DFT results

When tetragonal Cd2SiTe4 (space group I-42m, tetragonal) is calculated with DFT-PBEsol, the bulk elastic modulus is 26 GPa.

When Cs2AcLaSe3S (space group Pm) is calculated with TM, the cell volume per atom is 35.9 Å3/atom.

We ran DFT-PBEsol on Fe3Rh4Ge (space group P4/mmm) (at 8 GPa) and found that its lowest optical-branch frequency at the BZ center (negative for an imaginary mode) is 121.4 cm⁻¹.

When Al4N3P (space group Pm) (+3% biaxial strain in the (001) plane, other dimensions held) is calculated with DFT-PBEsol, the E(ε) − E(0) is 23.56 meV atom⁻¹ and the mean in-plane stress σ∥ (positive = tensile) is 9.495 GPa.

When cubic GaNbOsSr (space group F-43m, cubic) is calculated with CAM-B3LYP, the computed band gap is 3.29 eV.

When orthorhombic B4Co2LaRu2Y (space group C222, orthorhombic) (ε_[100] = +0.75%, uniaxial) is calculated with CHGNet 0.3.0 (machine-learned potential) (remark: without LO-TO splitting), the top zone-centre optical mode is 469 cm⁻¹.

We ran vdW-DF on tetragonal Ir2Nb (space group I4/mmm, tetragonal) and found that its cell volume per atom is 16.6 Å3/atom.

We ran DFT-PBEsol on CsCl-type MnPd (ε_biax = +2.4% in the (001) plane) (remark: not the ground state) and found that its DOS near EF (about ±0.2 eV) is 0.471 states/eV per atom, its spin polarization near the Fermi level is -43.94 %, its maximum site-projected spin moment is 3.975 Bohr magnetons and its mean in-plane stress σ∥ (positive = tensile) is 1.157 GPa. Experimentally, unstrained MnPd (CuAuI type, P4/mmm) has an ordered moment of 4.4 μB (for Mn, 298 K, neutron diffraction).

When trigonal O6P2Ra (space group P-31m, trigonal) is calculated with DFT (LDA), the relative permittivity εr (electronic contribution, averaged over directions) is 3.306, the orientationally averaged refractive index in the long-wavelength limit is 1.818 and the double refraction (ne − no) is 0.019.

We ran DFT (r2SCAN) on rhombohedral AuCaLa2 (space group R-3m, rhombohedral) and found that its lowest optical-branch frequency at the BZ center (negative for an imaginary mode) is 49.79 cm⁻¹.

We ran DFT (r2SCAN) on hexagonal BaCaOTe (space group P63mc, hexagonal) and found that its hole conductivity effective mass (directional harmonic mean) is 0.940 m_e.

When tetragonal CuLaSb2 (space group P4/nmm, tetragonal) is calculated with DFT-PBEsol, the cell volume per atom is 24.0 Å3/atom.

When cubic AgAlScZn (space group F-43m, cubic) (cell parameters taken from ScCuZnAl) is calculated with DFT-PBEsol, the lowest optical-branch frequency at the BZ center (negative for an imaginary mode) is 146.9 cm⁻¹, the dimensionless electron–phonon coupling λel-ph is 0.259 and the electronic MFP λe (T = 300 K) is 12.20 nm.

We ran DFT-PBEsol on hexagonal BCTa2 (space group P-6m2, hexagonal) and found that its heat of formation is -0.32 eV per atom.

When trigonal Na2TiCl6 (sodium hexachlorotitanate(IV)) (space group P-3m1, trigonal) is calculated with DFT (LDA), the computed smallest valence-to-conduction band gap at the same k-point is 1.757 eV.

We ran DFT-PBEsol on orthorhombic C2CaRh2 (space group Fddd, orthorhombic) and found that its Debye temperature ΘD from the average sound velocity is 370.9 K.